Computed values

GaAl4AsSb4 [Imm2], (010) surface, 10.7 Å film
functional: GGA-PBEsol
electron affinity χ: 4.27 eV